The vacancy–sulfur complex (V_O–S_O) in m-hafnium oxide (charge +1, spin 1/2, on the O site with 3 Hf at a mean 2.08 Å and the O site with 3 Hf at a mean 2.08 Å, about C1 symmetry, nucleus: Hf with 6 O at 2.04 to 2.22 Å, with the most spin) was studied in DD-PBE0 on HSE06 geometries (remark: hardly checked against measurements for such a metal; the orbital term is left out, and may be large; the isotropic part lacks core polarization), where its A_iso(¹⁷⁷Hf) equals 88.4 MHz and its dipolar ¹⁷⁷Hf hyperfine coupling constant T (A∥ = a_iso + 2T) equals 11.1 MHz.

Cu at the coincidence boundary between Rh (111) and Ti (0001) (substituting on the most compressed Rh site, one solute atom per 1.00 nm², matched at 16:13 surface cells, rotated by 13.9°, Ti strained by 1.6% and 1.6%) was studied in r2SCAN meta-GGA (remark: not checked against measurements; an idealized interface, with no sites tried inside the Ti; a lower structure may exist), where its E_seg vs. substitutional solute in bulk Rh (E_seg < 0: segregation favored) equals -0.23 eV.

Within rev-vdW-DF2, an ordered monolayer of the thiol C18H38S (R-SH → RS* + H*, R = octadecyl, H* on a surface anion) on clean β-Ga₂O₃ (010) surface (1.46 molecules per nm², 1 per cell) (remark: this kind of calculation missed its lab check; such changes were mostly too negative; includes a rearrangement of the surface) is found to have a ΔWF upon coating (vacuum-level offset, band bending not included) of -0.10 eV.

Within RPBE//r²SCAN+rVV10, the reaction O-BMe2* + NH3 → O-BMe(NH2)* + CH4 (co-reactant's ligand exchange; following O-H* + BMe3 → O-BMe2* + CH4; the grafted B is bonded to one O of the surface) on hydroxylated α-cristobalite SiO₂(101) (single silanols, 4.9 OH/nm²) (1.63 nm² cell) (remark: r2SCAN+rVV10 missed its lab check on barriers) is found to have an energy barrier relative to the adsorbed reactants of 1.61 eV, a transition-state energy relative to the separated reactants of 1.10 eV and a reverse activation barrier Ea,r with respect to the adsorbed products of 2.26 eV.

C on O's site next to a vacancy of O in α-Al2O3 (space group R-3c) (net spin 1 μB at charge -1 and 0 μB at charge -2, in a metastable form at charge -1) was studied in r2SCAN meta-GGA (remark: such energies were too low in their lab check), where its vertical photoluminescence energy for electron capture at charge -1 equals 1.67 eV, its vertical defect-to-conduction-band transition energy, initial charge -2 equals 4.30 eV, its Eem for hole capture at q = -2 (vertical, if radiative) equals 2.85 eV and its E_opt (vertical), hole photoionization to the valence band from charge -1 equals 5.48 eV.

Within PBEsol on HSE06 geometries, the beryllium–aluminum complex (Be_Si–Al_Si) in 4H-silicon carbide (space group P6₃mc, no. 186) (4H polytype, charge 0, spin 1/2, on the hexagonal site of Si and the quasi-cubic site of Si, about Cs symmetry, nucleus: Si with 4 C at 1.87 to 1.90 Å, 1.87 Å from the atom with the most spin, mean of 2 alike, the higher in isotropic coupling's size of 2 such) (remark: the ground state is unsure; a mean over unlike nuclei or directions; may be spin-contaminated; the isotropic part lacks core polarization) is found to have an isotropic hyperfine interaction with the ²⁹Si nucleus of 8.58 MHz and an anisotropic HF interaction constant b for ²⁹Si (defined by A∥ = a + 2b) of 0.12 MHz.

polar orthorhombic HfO₂ (space group 29) with cation-site Tb at 12.5% and compensating O vacancies on 3.12% of the O sublattice (stress-free, one quasi-random Hf28Tb4O62 cell, uniform polarization reversal with oxygen crossing the cation planes, through Pbcm) was studied in r2SCAN meta-GGA (remark: not checked against measurements), where its polarization switching barrier equals 188.2 meV per formula unit, its total energy change on polarization reversal with the dopant configuration frozen equals 25.9 meV per formula unit and its half of the polarisation reversal 2P_s along the c-axis equals 70.0 μC/cm².

Within r2SCAN meta-GGA, one impact of a neutral 25 eV Br atom on structurally rearranged model of a-Si₃N₄ with F and NH species (incident along the normal, aimed at a point 0.1 Å from the highest Si atom, on a line that passes 0.69 Å from F 0.6 Å above the top and 0.10 Å from Si 0.8 Å below the top, slab at 0 K) (remark: not checked against measurements; one trajectory, not a mean; a learned potential made the glass) is found to have a net energy change after the Br impact: relaxed slab with the Br plus whatever left it at rest, minus pristine slab plus free Br of 4.21 eV.

A vacancy of Te in ZnTe (space group F-43m) (net spin 1 μB at charge +1 and 0 μB at charge 0) was studied in HSE06 + one-dimensional multiphonon theory (remark: one charge is never the lowest (negative U); one vibration describes it poorly; from an extrapolated curve; such values missed their lab check badly, and real capture can be far faster), where its direct nonradiative multiphonon hole capture cross section at T = 300 K, initial charge state 0 equals 4.3e-15 cm², its direct nonradiative multiphonon hole capture cross section at T = 150 K, initial charge state 0 equals 2.4e-15 cm², its direct nonradiative multiphonon hole capture cross section at T = 450 K, initial charge state 0 equals 4.6e-15 cm², its direct multiphonon hole capture coefficient at 300 K for the defect in charge state 0 equals 5.9e-08 cm³/s and its local Arrhenius activation energy of the cross-section for capturing a hole at charge 0, near 300 K equals 0.01 eV.

Within PBEsol at r²SCAN's lattice, the hafnium–aluminum complex (Hf_La–Al_La) in hexagonal lanthanum oxide (charge +1, C1 but nearly Cs symmetry) is found to have a ⟨d(Al–O)⟩ over 4 O neighbors of the defect Al of 1.817 angstrom.

The vacancy–tin complex (V_Si–Sn_Ge) in zinc-blende Si₀.₅Ge₀.₅ (an ordered alloy, charge 0, spin 1, about C3v symmetry, nucleus: Ge with 3 Si at 2.40 to 2.45 Å, with the most spin, mean of 3 alike) was studied in r²SCAN on HSE06 geometries (remark: the ground state is unsure; probably depends on the cell's size), where its spin density integrated over the atom's Voronoi cell equals 0.238 electrons.

Within PBEsol on r²SCAN geometries, ruthenium vacancy diffusion in ruthenium aluminide (space group Pm3̄m, no. 221) (self-diffusion) (remark: not checked against measurements; activation energies built on it missed their lab check) is found to have a 3D migration barrier of 2.30 eV.

Within DD-PBE0 on HSE06 geometries, the vacancy–silicon complex (V_Hf–Si_Hf) in hafnium silicate (space group I4₁/amd, no. 141) (charge 0, spin 1, about C1 symmetry, nucleus: O with 1 Si at 1.70 Å and 1 Hf at 2.37 Å, with the most spin) is found to have an a_iso(¹⁷O) of -20.7 MHz, a uniaxial hyperfine constant b of the oxygen-17 nucleus (A∥ = a + 2b) of -65.9 MHz, a ¹⁷O quadrupole coupling constant of -15.0 MHz and a spin density integrated over the atom's Voronoi cell of 0.897 electrons.

The vacancy–lithium complex (V_N–Li_Al) in wurtzite aluminum nitride (charge 0, spin 1/2, about Cs symmetry, nucleus: Al with 3 N at 1.82 to 1.84 Å, 3.45 Å from the atom with the most spin) was studied in PBEsol on HSE06 geometries, where its quadrupole coupling constant CQ(²⁷Al) equals 25.9 MHz and its spin density integrated over the atom's Voronoi cell equals 0.142 electrons.

Cd on Ga's site in wurtzite GaN (space group P63mc) (charge 0, spin 1/2, about Cs symmetry, nucleus: Ga with 4 N at 1.92 to 1.96 Å, 5.17 Å from the atom with the most spin, mean of 2 alike) was studied in DD-PBE0 on HSE06 geometries (remark: the isotropic part lacks core polarization), where its gallium-69 contact hyperfine constant equals -15.7 MHz and its ⁶⁹Ga anisotropic hyperfine parameter b (A∥ = a + 2b) equals 2.45 MHz.

Within HSE06 on r²SCAN geometries, an In atom (bonded to 5 O; 3.85 Å from the defect) at an O vacancy holding one H (charge -1; as H on metal; the missing O was bonded to 3 In and 1 Zn; nearest metals In at 1.6 Å, In at 2.0 Å, Zn at 2.3 Å, In at 2.7 Å and In at 3.6 Å) in a-InZnO (In:Zn = 1:3) (remark: such values missed their lab check, which had only other elements; a learned potential made the glass; it may ionize in a larger cell; metals trap two of the electrons, and in HSE06 such forms are almost never as stable as charge +1) is found to have a ¹¹⁵In nuclear quadrupole coupling constant (C_Q) of 235 MHz.